La₂PdNiPb₂ (space group P-6m2, hexagonal)
functional: DFT-HSE06
bulk modulus B_0: 70 GPa